Simulation summary

We ran MS0 on a neutral Al vacancy (site 1 of 3) in CoPtNi3Al3 (space group Pm) (24-atom cell) and found that its density of states within about 0.4 eV of the Fermi energy is 0.661 states/eV per atom.
When a neutral vacancy on the indium sublattice (V_{In}) (next to 2 N) in orthorhombic In₄NAs₃ (space group Amm2) (32-atom cell) is calculated with LDA, the density of states within about 0.4 eV of the Fermi energy is 0.358 states/eV per atom.
We ran WC on a nickel dopant on a cobalt site (Ni_{Co}) (11-fold site) in hexagonal MnCo₆P₄ (space group P6̄m2) (16.7% Ni) and found that its density of states within about 0.4 eV of the Fermi energy is 0.558 states/eV per atom, its near-EF spin polarization is -26.66 %, its total spin magnetic moment of the cell is 3.737 μ_B and its largest atomic spin magnetic moment is 3.426 μ_B.
We ran r2SCAN+rVV10 on Ta2AlC MAX phase (space group P63/mmc) and found that its density of states within about 0.4 eV of the Fermi energy is 0.297 states/eV per atom.
When rhombohedral La₂RuSi (space group R3m) is calculated with r2SCAN+SOC (remark: doubtful: the average over energy may be far from the value at the Fermi level itself, and can even change the other way), the density of states within about 0.4 eV of the Fermi energy is 0.995 states/eV per atom.
When hexagonal Ti₆CoSb₂ (space group P6̄2m) is calculated with HSE06, the density of states within about 0.4 eV of the Fermi energy is 0.636 states/eV per atom.
We ran r2SCAN on a neutral Zn vacancy (8-fold site) in Sr3YZn4 (space group P4/mmm) (32-atom cell) and found that its density of states within about 0.4 eV of the Fermi energy is 0.667 states/eV per atom.
When cubic MoCu₃Se₄ (space group P4̄3m) is calculated with PBEsol, the density of states within about 0.4 eV of the Fermi energy is 0.773 states/eV per atom.
When triclinic Sn₅SiGe₆ (space group P1) is calculated with r2SCAN+SOC, the density of states within about 0.4 eV of the Fermi energy is 0.076 states/eV per atom.
We ran GAM on a neutral vacancy on the arsenic sublattice (V_{As}) (3-fold site) in orthorhombic Ba₂Pd₃As₃ (space group Immm) (32-atom cell) and found that its density of states within about 0.4 eV of the Fermi energy is 0.372 states/eV per atom.
When Pt3Ni5 (space group C2/m) is calculated with r2SCAN, the density of states within about 0.4 eV of the Fermi energy is 0.959 states/eV per atom, the near-EF spin polarization is -57.24 % and the largest atomic spin magnetic moment is 0.931 μ_B.
We ran HSE06 on a tin dopant on an antimony site (Sn_{Sb}) (site 1 of 2) in tetragonal Ca₈Sb₅Te (space group I4̄) (1 in 10) (remark: doubtful: the average over energy may be far from the value at the Fermi level itself, and can even change the other way) and found that its density of states within about 0.4 eV of the Fermi energy is 0.302 states/eV per atom.
When Se substituting for O (site 2 of 2) in 6H-BaRuO3 (space group P63/mmc) (1 in 18) is calculated with MS0, the density of states within about 0.4 eV of the Fermi energy is 0.662 states/eV per atom.
When a neutral vacancy on the iridium sublattice (V_{Ir}) in tetragonal Y₂IrNiB₂N₂ (space group P4̄m2) (32-atom cell) is calculated with r2SCAN, the density of states within about 0.4 eV of the Fermi energy is 0.291 states/eV per atom.
When a silicon dopant on an arsenic site (Si_{As}) in tetragonal Ni₇GaAs₂ (space group I4/mmm) (1 in 10) is calculated with HSEsol, the density of states within about 0.4 eV of the Fermi energy is 0.265 states/eV per atom.
We ran LAK on monoclinic La₃Mo₂WN₆ (space group C2/m) and found that its density of states within about 0.4 eV of the Fermi energy is 0.318 states/eV per atom.
We ran PBEsol on a tin dopant on a chromium site (Sn_{Cr}) (12-fold site) in monoclinic LaCrOSe₂ (space group C2/m) (1 in 6) and found that its density of states within about 0.4 eV of the Fermi energy is 0.125 states/eV per atom, its near-EF spin polarization is 20.64 %, its total spin magnetic moment of the cell is 14.29 μ_B and its largest atomic spin magnetic moment is 2.873 μ_B.
We ran HSE06 on triclinic Ag₇In₃ (space group P1̄) and found that its density of states within about 0.4 eV of the Fermi energy is 0.248 states/eV per atom.
We ran vdW-DF3-opt1 on a neutral Y-on-Tl antisite in AuCu3-type YTl3 (space group Pm-3m) (32-atom cell) and found that its density of states within about 0.4 eV of the Fermi energy is 0.541 states/eV per atom.
We ran vdW-DF2 on tetragonal NiAg₂Zn₅ (space group I4/mmm) and found that its density of states within about 0.4 eV of the Fermi energy is 0.272 states/eV per atom.
We ran r2SCAN+SOC on hexagonal LaZnAsN (space group P6₃mc) and found that its density of states within about 0.4 eV of the Fermi energy is 0.759 states/eV per atom.
We ran r2SCAN+SOC on triclinic Y₆As₂SbBi₃ (space group P1̄) and found that its density of states within about 0.4 eV of the Fermi energy is 0.162 states/eV per atom.
We ran PBEsol on Al substituting for Si (5-fold site) in Y2NbIr4Si3 (space group P-4m2) (1 in 12) and found that its density of states within about 0.4 eV of the Fermi energy is 0.562 states/eV per atom.
When C substituting for S in 1T-NbS2 (space group P-3m1) (12.5% C) is calculated with optB88-vdW, the density of states within about 0.4 eV of the Fermi energy is 0.372 states/eV per atom.
When a neutral palladium antisite on the platinum site (Pd_{Pt}) in cubic Sc₂PtPd (space group Fm3̄m) (32-atom cell) is calculated with HSEsol, the density of states within about 0.4 eV of the Fermi energy is 0.480 states/eV per atom.
We ran r2SCAN+SOC on a neutral niobium antisite on the tantalum site (Nb_{Ta}) in tetragonal TaNbSn (space group I4mm) (27-atom cell) and found that its density of states within about 0.4 eV of the Fermi energy is 0.458 states/eV per atom.
We ran HSE06 on a neutral vacancy on the sulfur sublattice (V_{S}) (next to 1 Sn and 2 Ta) in a sheet of TiSn₂TaS₈ (36-atom cell) and found that its density of states within about 0.4 eV of the Fermi energy is 0.149 states/eV per atom.
We ran r2SCAN on rhombohedral Mg₄Rh₃Ni (space group R3̄m) and found that its density of states within about 0.4 eV of the Fermi energy is 0.516 states/eV per atom.
We ran r2SCAN+SOC on Si substituting for Ge (next to 3 Ir) in Mg4IrRhGe2 (space group P-6m2) (1 in 8) (remark: doubtful) and found that its density of states within about 0.4 eV of the Fermi energy is 0.271 states/eV per atom.
We ran r2SCAN on a neutral cobalt antisite on the aluminum site (Co_{Al}) (11-fold site) in tetragonal NbCoAl₅ (space group P4/mmm) (28-atom cell) and found that its density of states within about 0.4 eV of the Fermi energy is 0.400 states/eV per atom.
When a zinc dopant on an indium site (Zn_{In}) in tetragonal In₂AlTe₄ (space group I4̄2m) (1 in 8) is calculated with HSE06, the density of states within about 0.4 eV of the Fermi energy is 0.279 states/eV per atom.
We ran rSCAN on In substituting for Pt in PtSSe (space group P-3m1) (1 in 8) and found that its density of states within about 0.4 eV of the Fermi energy is 0.208 states/eV per atom.